DFT results

With HSE06-D3(BJ)//r2SCAN+rVV10, we obtain for the etch step F2(g) → F (near the surface, with no covalent bond to it) + F (on its neighbour Si), with the surface's C-Si parted (the first reaction of F2 near the C-Si back bond of (*Si)3CF) on 4H-SiC(000-1), with one F on each top C atom (0.98 nm² surface cell) (remark: not checked against measurements; its electronic state is in doubt; on the hexagonally stacked one of this polytype's two terraces) a reaction energy (from the separated reactants to the product) of 0.31 eV. With harmonic transition-state theory on rev-vdW-DF2, we obtain for the reaction cyclo[C(CH3)CH2CH2CHCH]* → MeCpH* + H* on Sc/Si-terminated ScSi(010) (axes c < a < b) (MeCpH: 1-methylcyclopentadiene) (remark: this method missed its lab check on barriers; the barrier may be too low, as DFT didn't follow the whole path) a log10 of the backward rate constant in s⁻¹ (300 °C, per site at unit coverages) of 6.7. With transition-state theory on optB88-vdW//r2SCAN+rVV10, we obtain for H2 adsorbed on a full inhibitor layer of bis(dimethylamino)dimethylsilane (bound by SiMe2(NMe2)2 + H* → SiC4H12N* + C2H7N; 1.8 per nm²) on amorphous Al2O3 with 7.2 OH per nm² (1.11 nm² cell, gas at 10 Pa) (remark: r2SCAN+rVV10 missed its lab check on layers' densities and losses; one patch of a glass that a learned potential made; the slab has a lower form) a log10 of the equilibrium fractional coverage by the intact molecule, ignoring reactions (250 °C) of -8.8. Calculations on an N atom (bonded to H, N and C; donating an H bond to O) of intact adsorbed benzotriazole on p(2×2)-O/Ir(111) (0.25 ML, fcc hollow) (adsorbate coverage of 0.98 per nm²) with RPBE ΔSCF on r2SCAN+rVV10 geometries (remark: its lab check passed, but had no case like this) yield a core-level N 1s binding energy (from the Fermi level, calibrated to one measured line) of 400.39 eV. With ωB97M(2)//PBE0-D3(BJ), we obtain for the gas-phase reaction Cd(OMe)2 → CdH(OMe) + HCHO (remark: not checked against measurements) a reaction enthalpy at 298 K of 64.8 kJ/mol. With rev-vdW-DF2, we obtain for CH3NCH2 on CsCl-structured RuSi(110), mixed Ru/Si termination a shortest bond from adsorbate C to surface Ru of 2.15 Å, a shortest bond from adsorbate N to surface Si of 1.84 Å, a shortest bond from adsorbate N to surface Ru of 2.25 Å, a C-H bond length within the adsorbate of 1.10 Å and a C-N bond length within the adsorbate of 1.47 Å. With rev-vdW-DF2, we obtain for the CCHCH(O)CCC adsorbate on Ru(10-11) a shortest bond from adsorbate C to surface Ru of 2.00 Å, a shortest bond from adsorbate O to surface Ru of 2.01 Å, a longest C-C bond length within the adsorbate of 1.54 Å, a longest C-H bond length within the adsorbate of 1.10 Å and a C-O bond length within the adsorbate of 1.41 Å. Calculations on an O atom (bonded to 3 Ga at 1.86 to 1.97 Å) in amorphous In-Ga-Zn oxide (In:Ga:Zn = 2:1:1) (defect-free, quenched sample 2) with HSE06 on r2SCAN geometries (remark: such values missed their lab check; a learned potential made the glass) yield a quadrupole coupling C_Q of ¹⁷O of 5.09 MHz.